[AM05] Hf3CN2 (space group Immm): density of states within about 0.4 eV of the Fermi level = 0.248 states/eV per atom
[GGA-PBEsol] ThAgPO (space group P4/nmm), neutral fluorine interstitial defect (F_i), 32-atom simulation cell: density of states within about 0.4 eV of the Fermi level = 0.191 states/eV per atom
[r²SCAN] Pt6SiGe2 (space group P-6): density of states within about 0.4 eV of the Fermi level = 0.211 states/eV per atom
[GGA-PBE] Ti2NbCN2 (space group P3m1), neutral Ti vacancy (next to 6 N), 24-atom cell: density of states within about 0.4 eV of the Fermi level = 0.338 states/eV per atom
[LDA] HfWN (space group P31m), neutral hafnium-on-tungsten antisite defect (Hf_W), 27-atom simulation cell: density of states within about 0.4 eV of the Fermi level = 0.310 states/eV per atom
[GGA-PBEsol] CuGaAl (space group F-43m): density of states within about 0.4 eV of the Fermi level = 0.281 states/eV per atom
[GGA-PBE] Tl2WCl6 (space group Fm-3m), neutral hydrogen interstitial defect (H_i), 36-atom simulation cell (remark: doubtful): density of states within about 0.4 eV of the Fermi level = 0.813 states/eV per atom
[GGA-PBE] HfZrN2 (space group P3m1), Ti substituting for Zr (site 3 of 3), 11.1% Ti: density of states within about 0.4 eV of the Fermi level = 0.329 states/eV per atom
[r²SCAN] HfRh3 (space group Pm-3m), substitutional tantalum impurity at the hafnium site (Ta_Hf), 1-in-8 replacement: density of states within about 0.4 eV of the Fermi level = 0.811 states/eV per atom
[GGA-PBEsol] TiMoN2 (space group P-6m2): density of states within about 0.4 eV of the Fermi level = 0.459 states/eV per atom
[LDA (VWN)] Zr2NbC3 (space group Immm): density of states within about 0.4 eV of the Fermi level = 0.272 states/eV per atom
[GGA-PBE] WReO6 (space group P4/mmm), neutral O vacancy (next to 1 Re and 1 W), 32-atom cell: density of states within about 0.4 eV of the Fermi level = 0.255 states/eV per atom